Relaxed structures from a DFT study of a neutral Zn atom on Ga's site in clean GaP(110)

They can include metastable forms and reference structures, such as a clean host or a free molecule. Learned potentials proposed many of the starting structures, and made any amorphous part.

A slab (Ga53H12P54Zn, net moment 1 μB), relaxed in r2SCAN+rVV10 with the first 24 atoms held:
120
Lattice="11.5332 0 0 0 10.8736 0 0 0 30" pbc="T T F"
H 1.922 3.625 6
H 5.767 3.625 6
H 9.611 3.625 6
H 1.922 9.062 6
H 5.767 9.062 6
H 9.611 9.062 6
H 0 0.534 6.114
H 3.844 0.534 6.114
H 7.689 0.534 6.114
H 0 5.97 6.114
H 3.844 5.97 6.114
H 7.689 5.97 6.114
P 0 1.359 7.282
P 3.844 1.359 7.282
P 7.689 1.359 7.282
Ga 1.922 2.718 7.282
Ga 5.767 2.718 7.282
Ga 9.611 2.718 7.282
P 0 6.796 7.282
P 3.844 6.796 7.282
P 7.689 6.796 7.282
Ga 1.922 8.155 7.282
Ga 5.767 8.155 7.282
Ga 9.611 8.155 7.282
P 1.922 4.007 9.223
P 5.766 4.008 9.222
P 9.611 4.008 9.222
Ga 0 5.367 9.167
Ga 3.844 5.367 9.168
Ga 7.689 5.367 9.168
P 1.922 9.445 9.222
P 5.766 9.444 9.223
P 9.611 9.445 9.223
Ga 0 10.804 9.168
Ga 3.845 10.804 9.169
Ga 7.689 10.803 9.167
P 0 1.287 11.103
P 3.845 1.286 11.104
P 7.689 1.287 11.1
Ga 1.923 2.646 11.134
Ga 5.766 2.646 11.132
Ga 9.611 2.646 11.131
P 0.001 6.723 11.101
P 3.844 6.723 11.102
P 7.689 6.723 11.103
Ga 1.923 8.083 11.131
Ga 5.766 8.083 11.133
Ga 9.611 8.082 11.132
P 1.923 4.006 13.048
P 5.766 4.007 13.046
P 9.611 4.008 13.043
Ga 0.001 5.366 13.031
Ga 3.844 5.366 13.033
Ga 7.688 5.366 13.033
P 1.923 9.445 13.044
P 5.766 9.443 13.048
P 9.611 9.444 13.046
Ga 0 10.803 13.033
Ga 3.845 10.804 13.036
Ga 7.688 10.801 13.028
P 0 1.287 14.962
P 3.845 1.285 14.967
P 7.688 1.287 14.953
Ga 1.924 2.646 14.967
Ga 5.765 2.647 14.963
Ga 9.61 2.645 14.957
P 0.002 6.724 14.958
P 3.844 6.723 14.96
P 7.688 6.724 14.962
Ga 1.924 8.084 14.96
Ga 5.765 8.083 14.965
Ga 9.612 8.081 14.962
P 1.923 4.01 16.883
P 5.765 4.009 16.878
P 9.609 4.016 16.867
Ga 0.002 5.369 16.888
Ga 3.845 5.372 16.895
Ga 7.683 5.372 16.896
P 1.926 9.449 16.874
P 5.765 9.445 16.883
P 9.612 9.446 16.877
Ga 0.002 10.806 16.895
Ga 3.847 10.813 16.908
Ga 7.688 10.803 16.88
P 0.003 1.278 18.829
P 3.847 1.277 18.847
P 7.685 1.296 18.796
Ga 1.93 2.647 18.797
Ga 9.618 2.647 18.769
Ga 5.757 2.664 18.804
P 0.002 6.714 18.819
P 3.842 6.71 18.832
P 7.685 6.713 18.834
Ga 1.921 8.082 18.779
Ga 5.761 8.086 18.798
Ga 9.608 8.077 18.783
P 1.931 4.004 20.741
P 5.778 4.003 20.736
P 9.624 4.048 20.685
P 1.919 9.455 20.705
P 5.753 9.476 20.73
P 9.606 9.459 20.717
Ga 7.686 10.82 20.749
Ga 0.026 5.39 20.8
Ga 3.86 5.369 20.813
Ga 7.672 5.378 20.817
Ga 11.531 10.813 20.804
Ga 3.823 10.847 20.856
Ga 9.723 2.315 22.208
Ga 1.925 7.716 22.235
Ga 5.767 7.715 22.239
Ga 9.61 7.704 22.235
Ga 1.92 2.247 22.273
Zn 5.52 2.333 22.308
P 7.658 1.405 22.598
P 0.003 6.582 22.849
P 3.755 1.069 22.937
P 11.531 1.116 22.876
P 3.845 6.586 22.853
P 7.689 6.584 22.86

A slab (Ga53H12P54Zn, net moment 1 μB), relaxed in r2SCAN+rVV10 with the first 24 atoms held:
120
Lattice="11.5332 0 0 0 10.8736 0 0 0 30" pbc="T T F"
H 1.922 3.625 6
H 5.767 3.625 6
H 9.611 3.625 6
H 1.922 9.062 6
H 5.767 9.062 6
H 9.611 9.062 6
H 0 0.534 6.114
H 3.844 0.534 6.114
H 7.689 0.534 6.114
H 0 5.97 6.114
H 3.844 5.97 6.114
H 7.689 5.97 6.114
P 0 1.359 7.282
P 3.844 1.359 7.282
P 7.689 1.359 7.282
Ga 1.922 2.718 7.282
Ga 5.767 2.718 7.282
Ga 9.611 2.718 7.282
P 0 6.796 7.282
P 3.844 6.796 7.282
P 7.689 6.796 7.282
Ga 1.922 8.155 7.282
Ga 5.767 8.155 7.282
Ga 9.611 8.155 7.282
P 1.922 4.009 9.222
P 5.767 4.009 9.222
P 9.611 4.009 9.222
Ga 0 5.368 9.169
Ga 3.844 5.368 9.169
Ga 7.689 5.368 9.169
P 1.922 9.445 9.222
P 5.767 9.445 9.222
P 9.611 9.445 9.222
Ga 0 10.805 9.169
Ga 3.844 10.804 9.169
Ga 7.689 10.805 9.169
P 0 1.288 11.101
P 3.844 1.288 11.102
P 7.689 1.288 11.101
Ga 1.923 2.648 11.133
Ga 5.766 2.648 11.133
Ga 9.611 2.649 11.133
P 0 6.725 11.101
P 3.844 6.725 11.102
P 7.689 6.725 11.101
Ga 1.922 8.086 11.135
Ga 5.767 8.086 11.135
Ga 9.611 8.085 11.133
P 1.922 4.011 13.043
P 5.766 4.011 13.043
P 9.611 4.011 13.044
Ga 0 5.371 13.035
Ga 3.844 5.371 13.036
Ga 7.689 5.371 13.035
P 1.922 9.447 13.047
P 5.766 9.447 13.047
P 9.611 9.448 13.045
Ga 0.001 10.808 13.035
Ga 3.844 10.807 13.037
Ga 7.688 10.808 13.035
P 0.001 1.292 14.96
P 3.844 1.29 14.96
P 7.688 1.292 14.96
Ga 1.924 2.652 14.965
Ga 5.765 2.652 14.965
Ga 9.611 2.651 14.964
P 0.001 6.731 14.958
P 3.844 6.731 14.959
P 7.688 6.731 14.958
Ga 1.923 8.093 14.973
Ga 5.765 8.093 14.973
Ga 9.611 8.091 14.966
P 1.921 4.023 16.869
P 5.767 4.023 16.869
P 9.611 4.018 16.873
Ga -0.001 5.381 16.897
Ga 3.844 5.384 16.901
Ga 7.689 5.381 16.897
P 1.927 9.458 16.882
P 5.762 9.458 16.882
P 9.611 9.456 16.875
Ga 0.004 10.817 16.901
Ga 3.844 10.836 16.923
Ga 7.685 10.817 16.901
P 0.003 1.287 18.828
P 3.844 1.289 18.846
P 7.686 1.287 18.828
Ga 1.936 2.649 18.78
Ga 5.753 2.649 18.78
Ga 9.611 2.65 18.784
P 0.005 6.727 18.821
P 3.844 6.734 18.824
P 7.684 6.727 18.821
Ga 1.924 8.117 18.818
Ga 5.765 8.117 18.818
Ga 9.611 8.091 18.789
P 1.923 4.033 20.7
P 5.766 4.033 20.7
P 9.611 4.036 20.706
P 1.95 9.503 20.721
P 5.738 9.503 20.721
P 9.611 9.472 20.708
Ga 0.002 5.396 20.806
Ga 3.844 5.397 20.806
Ga 7.687 5.396 20.806
Ga 0.013 10.811 20.811
Ga 7.676 10.811 20.811
Zn 3.844 0.018 20.89
Ga 9.611 2.284 22.23
Ga 1.916 7.746 22.214
Ga 5.773 7.746 22.214
Ga 9.611 7.722 22.231
Ga 1.931 2.305 22.263
Ga 5.757 2.305 22.263
P 0 1.166 22.838
P 7.689 1.166 22.838
P 0.002 6.599 22.843
P 3.844 6.617 22.828
P 7.687 6.599 22.843
P 3.844 1.257 22.925

A slab (Ga53H12P54Zn, net moment 0.9 μB), relaxed in r2SCAN+rVV10 with the first 24 atoms held:
120
Lattice="11.5332 0 0 0 10.8736 0 0 0 30" pbc="T T F"
H 1.922 3.625 6
H 5.767 3.625 6
H 9.611 3.625 6
H 1.922 9.062 6
H 5.767 9.062 6
H 9.611 9.062 6
H 0 0.534 6.114
H 3.844 0.534 6.114
H 7.689 0.534 6.114
H 0 5.97 6.114
H 3.844 5.97 6.114
H 7.689 5.97 6.114
P 0 1.359 7.282
P 3.844 1.359 7.282
P 7.689 1.359 7.282
Ga 1.922 2.718 7.282
Ga 5.767 2.718 7.282
Ga 9.611 2.718 7.282
P 0 6.796 7.282
P 3.844 6.796 7.282
P 7.689 6.796 7.282
Ga 1.922 8.155 7.282
Ga 5.767 8.155 7.282
Ga 9.611 8.155 7.282
P 1.922 4.009 9.222
P 5.767 4.009 9.22
P 9.611 4.009 9.222
Ga 0 5.368 9.169
Ga 3.845 5.368 9.169
Ga 7.689 5.368 9.169
P 1.922 9.446 9.222
P 5.767 9.445 9.222
P 9.611 9.446 9.222
Ga 0 10.805 9.169
Ga 3.844 10.805 9.169
Ga 7.689 10.805 9.169
P 0 1.29 11.101
P 3.845 1.288 11.102
P 7.688 1.288 11.102
Ga 1.924 2.649 11.135
Ga 5.766 2.65 11.133
Ga 9.609 2.649 11.134
P 0 6.725 11.102
P 3.844 6.726 11.102
P 7.689 6.726 11.102
Ga 1.922 8.086 11.134
Ga 5.766 8.086 11.135
Ga 9.611 8.086 11.134
P 1.924 4.01 13.046
P 5.766 4.009 13.041
P 9.609 4.01 13.046
Ga 0 5.367 13.033
Ga 3.847 5.371 13.037
Ga 7.686 5.372 13.038
P 1.922 9.449 13.044
P 5.766 9.449 13.046
P 9.611 9.449 13.044
Ga 0 10.81 13.036
Ga 3.845 10.812 13.041
Ga 7.688 10.812 13.041
P 0 1.295 14.96
P 3.849 1.294 14.964
P 7.683 1.294 14.964
Ga 1.927 2.652 14.97
Ga 5.766 2.675 14.985
Ga 9.606 2.652 14.97
P 0 6.723 14.957
P 3.843 6.732 14.96
P 7.69 6.732 14.96
Ga 1.919 8.087 14.962
Ga 5.766 8.093 14.97
Ga 9.613 8.087 14.962
P 1.928 4.021 16.878
P 5.766 4.01 16.892
P 9.604 4.02 16.878
Ga 0 5.371 16.896
Ga 3.866 5.371 16.896
Ga 7.667 5.37 16.897
P 1.92 9.453 16.867
P 5.766 9.464 16.874
P 9.612 9.453 16.867
Ga 0 10.818 16.899
Ga 3.838 10.829 16.917
Ga 7.694 10.829 16.917
P 0 1.3 18.82
P 3.855 1.301 18.819
P 7.678 1.301 18.819
Ga 1.94 2.643 18.787
Ga 9.592 2.643 18.787
Zn 5.766 2.667 18.811
P 0 6.724 18.82
P 3.845 6.724 18.827
P 7.687 6.724 18.828
Ga 1.925 8.094 18.782
Ga 5.766 8.099 18.785
Ga 9.608 8.094 18.781
P 1.929 4.047 20.707
P 9.604 4.047 20.708
P 5.766 4.066 20.709
P 1.919 9.475 20.705
P 5.766 9.49 20.702
P 9.613 9.475 20.704
Ga 0 5.397 20.807
Ga 3.857 5.409 20.833
Ga 7.675 5.409 20.833
Ga 0 10.839 20.795
Ga 3.836 10.853 20.781
Ga 7.696 10.853 20.781
Ga 1.923 2.297 22.229
Ga 5.766 2.335 22.213
Ga 9.609 2.297 22.229
Ga 1.92 7.743 22.242
Ga 9.612 7.743 22.242
Ga 5.766 7.757 22.241
P 0 1.167 22.837
P 3.852 1.178 22.824
P 7.68 1.178 22.824
P -0.001 6.607 22.844
P 3.842 6.635 22.865
P 7.691 6.635 22.865

A slab (Ga53H12P54Zn, net moment 0.7 μB), relaxed in r2SCAN+rVV10 with the first 24 atoms held:
120
Lattice="11.5332 0 0 0 10.8736 0 0 0 30" pbc="T T F"
H 1.922 3.625 6
H 5.767 3.625 6
H 9.611 3.625 6
H 1.922 9.062 6
H 5.767 9.062 6
H 9.611 9.062 6
H 0 0.534 6.114
H 3.844 0.534 6.114
H 7.689 0.534 6.114
H 0 5.97 6.114
H 3.844 5.97 6.114
H 7.689 5.97 6.114
P 0 1.359 7.282
P 3.844 1.359 7.282
P 7.689 1.359 7.282
Ga 1.922 2.718 7.282
Ga 5.767 2.718 7.282
Ga 9.611 2.718 7.282
P 0 6.796 7.282
P 3.844 6.796 7.282
P 7.689 6.796 7.282
Ga 1.922 8.155 7.282
Ga 5.767 8.155 7.282
Ga 9.611 8.155 7.282
P 1.922 4.009 9.222
P 5.767 4.009 9.222
P 9.611 4.008 9.222
Ga 0 5.369 9.17
Ga 3.844 5.369 9.17
Ga 7.689 5.369 9.17
P 1.923 9.444 9.222
P 5.766 9.444 9.222
P 9.611 9.447 9.222
Ga 0.001 10.805 9.17
Ga 3.844 10.805 9.167
Ga 7.687 10.805 9.17
P 0.002 1.287 11.103
P 3.844 1.287 11.095
P 7.687 1.287 11.103
Ga 9.611 2.645 11.132
Ga 1.924 2.65 11.135
Ga 5.764 2.65 11.135
P -0.001 6.728 11.101
P 3.844 6.727 11.102
P 7.689 6.728 11.101
Ga 1.923 8.09 11.14
Ga 5.766 8.09 11.14
Ga 9.611 8.089 11.135
P 1.92 4.015 13.044
P 5.768 4.015 13.044
P 9.611 4.005 13.044
Ga 3.844 5.375 13.039
Ga 7.692 5.37 13.032
Ga 11.53 5.37 13.032
P 9.611 9.449 13.048
Ga 0.005 10.808 13.04
Ga 3.844 10.831 13.049
Ga 7.683 10.807 13.04
P 1.927 9.449 13.05
P 5.761 9.449 13.05
P 0.006 1.294 14.963
P 3.844 1.286 14.967
P 7.682 1.294 14.963
Ga 1.943 2.645 14.961
Ga 5.744 2.644 14.96
Ga 9.61 2.645 14.965
P 3.844 6.738 14.959
P 7.69 6.725 14.955
P 11.531 6.724 14.955
Ga 1.914 8.101 14.986
Ga 5.773 8.101 14.985
Ga 9.61 8.088 14.969
P 1.925 4.017 16.875
P 5.763 4.017 16.875
P 9.61 4.02 16.873
Ga 0.003 5.38 16.896
Ga 3.844 5.386 16.893
Ga 7.683 5.38 16.896
P 1.935 9.467 16.87
P 5.753 9.467 16.869
P 9.61 9.463 16.872
Ga 0.017 10.799 16.895
Zn 3.843 10.826 16.904
Ga 7.67 10.799 16.895
P 0.006 1.298 18.816
P 3.843 1.291 18.818
P 7.681 1.298 18.816
Ga 1.944 2.659 18.797
Ga 5.742 2.659 18.797
Ga 9.61 2.657 18.784
P -0.001 6.727 18.828
P 3.843 6.738 18.821
P 7.688 6.727 18.828
Ga 1.917 8.113 18.764
Ga 5.769 8.113 18.764
Ga 9.61 8.097 18.779
P 9.61 4.041 20.714
P 1.918 4.053 20.72
P 5.768 4.053 20.72
P 1.929 9.493 20.701
P 5.758 9.493 20.701
P 9.61 9.488 20.703
Ga 3.843 0.007 20.802
Ga 3.843 5.413 20.806
Ga 7.69 5.409 20.816
Ga 11.529 5.408 20.816
Ga 0.003 10.847 20.798
Ga 7.683 10.847 20.798
Ga 1.927 2.307 22.248
Ga 5.759 2.307 22.248
Ga 9.609 2.295 22.241
Ga 1.921 7.753 22.229
Ga 5.765 7.753 22.229
Ga 9.61 7.751 22.236
P 0.002 1.17 22.846
P 7.684 1.17 22.846
P 3.843 6.625 22.845
P 7.688 6.625 22.85
P 11.532 6.624 22.849
P 3.843 1.177 22.875

A slab (Ga53H12P54Zn, net moment 0.6 μB), relaxed in r2SCAN+rVV10 with the first 24 atoms held:
120
Lattice="11.5332 0 0 0 10.8736 0 0 0 30" pbc="T T F"
H 1.922 3.625 6
H 5.767 3.625 6
H 9.611 3.625 6
H 1.922 9.062 6
H 5.767 9.062 6
H 9.611 9.062 6
H 0 0.534 6.114
H 3.844 0.534 6.114
H 7.689 0.534 6.114
H 0 5.97 6.114
H 3.844 5.97 6.114
H 7.689 5.97 6.114
P 0 1.359 7.282
P 3.844 1.359 7.282
P 7.689 1.359 7.282
Ga 1.922 2.718 7.282
Ga 5.767 2.718 7.282
Ga 9.611 2.718 7.282
P 0 6.796 7.282
P 3.844 6.796 7.282
P 7.689 6.796 7.282
Ga 1.922 8.155 7.282
Ga 5.767 8.155 7.282
Ga 9.611 8.155 7.282
P 1.919 4.012 9.22
P 5.769 4.013 9.22
P 9.611 4.004 9.223
Ga 3.844 5.371 9.172
Ga 7.69 5.367 9.167
Ga 11.53 5.367 9.167
P 1.926 9.444 9.223
P 5.762 9.444 9.223
P 9.611 9.446 9.223
Ga 0.005 10.804 9.171
Ga 3.843 10.824 9.181
Ga 7.683 10.804 9.171
P 0.006 1.288 11.105
P 3.844 1.28 11.105
P 7.682 1.288 11.104
Ga 1.943 2.639 11.126
Ga 5.743 2.64 11.125
Ga 9.61 2.64 11.132
P 3.843 6.733 11.101
P 7.689 6.721 11.098
P 11.531 6.721 11.098
Ga 9.609 8.086 11.135
Ga 1.914 8.099 11.151
Ga 5.77 8.099 11.151
P 1.924 4.007 13.044
P 5.761 4.007 13.044
P 9.609 4.01 13.043
Ga 0.002 5.37 13.032
Ga 3.842 5.376 13.029
Ga 7.681 5.37 13.032
P 1.934 9.458 13.04
P 5.752 9.458 13.04
P 9.609 9.455 13.043
Ga 0.016 10.79 13.031
Zn 3.84 10.82 13.037
Ga 7.668 10.79 13.031
Ga 1.913 8.107 14.939
Ga 5.767 8.109 14.94
P 0.005 1.299 14.951
P 3.842 1.292 14.951
P 7.679 1.299 14.951
Ga 9.608 2.649 14.959
Ga 1.941 2.652 14.972
Ga 5.74 2.652 14.971
P 3.841 6.742 14.954
P 7.686 6.731 14.96
P 11.53 6.73 14.96
Ga 9.607 8.094 14.956
P 1.916 4.034 16.877
P 5.766 4.034 16.877
P 9.607 4.024 16.873
Ga 3.84 5.395 16.888
Ga 7.687 5.39 16.896
Ga 11.527 5.389 16.896
P 1.924 9.467 16.866
P 5.757 9.468 16.867
P 9.608 9.466 16.87
Ga 0.001 10.826 16.885
Ga 7.68 10.826 16.885
Ga 3.84 10.852 16.883
P 3.84 1.298 18.837
P 7.683 1.298 18.822
P 11.531 1.299 18.823
Ga 1.921 2.671 18.786
Ga 5.759 2.671 18.785
Ga 9.606 2.665 18.784
P 3.84 6.739 18.824
P 7.685 6.74 18.827
P 11.529 6.74 18.827
Ga 1.919 8.112 18.778
Ga 5.761 8.111 18.778
Ga 9.607 8.11 18.783
P 9.606 4.049 20.713
P 1.917 4.05 20.718
P 5.762 4.05 20.718
P 1.919 9.487 20.715
P 5.761 9.487 20.715
P 9.607 9.488 20.714
Ga 3.84 5.413 20.807
Ga 7.684 5.413 20.809
Ga 11.528 5.412 20.809
Ga 7.683 10.849 20.807
Ga 11.53 10.849 20.807
Ga 3.84 10.851 20.818
Ga 1.919 2.306 22.245
Ga 5.76 2.306 22.245
Ga 9.606 2.305 22.241
Ga 1.916 7.742 22.24
Ga 5.763 7.742 22.24
Ga 9.606 7.743 22.241
P 3.84 1.176 22.865
P 7.684 1.175 22.853
P 11.528 1.175 22.853
P 3.84 6.613 22.853
P 7.685 6.612 22.855
P 11.527 6.612 22.855
